gaseous SeH(OSiMe3) was studied in PBE0-D3(BJ), where its Se-L bond length (L bound through H) equals 1.475 Å, its Se-L bond length (L bound through O) equals 1.792 Å, its q(Se) of the central atom, IAO equals 0.28 e and its Bader partial charge on the Se centre equals 0.59 e.

Within PBE0-D3(BJ), gaseous SeHPh is found to have a Se-L bond length (L bound through H) of 1.464 Å, a Se-L bond length (L bound through C) of 1.904 Å, a q(Se) of the central atom, IAO of 0.05 e and a Bader partial charge on the Se centre of 0.25 e.

Within ωB97X-D3(BJ), gaseous SeH⁺ (triplet, cation of: selenium monohydride) is found to have a Se–H distance of 1.485 Å.

gaseous SeH(SiH3) (name: hydrido(silyl)selenium) was studied in ωB97X-D3(BJ), where its r(Se-H) (center to ligand) equals 1.463 Å, its Se–Si distance equals 2.268 Å and its H–Se–Si angle equals 93 °.

gaseous SeH(NHMe)⁺ (doublet, cation of: hydrido(methylamido)selenium) was studied in ωB97X-D3(BJ), where its r(Se-H) (center to ligand) equals 1.471 Å, its Se–N distance equals 1.762 Å and its H–Se–N angle equals 95 °.

Within ωB97X-D3(BJ), gaseous SeH(NCO)⁺ (doublet, cation of: hydrido(isocyanato)selenium) is found to have a Se–H distance of 1.477 Å, a Se–N distance of 1.747 Å and a H–Se–N angle of 93 °.